Computed values

[rev-vdW-DF2] Y2ScAlGa4N8 [C2/m]: m_e* = 0.51 mₑ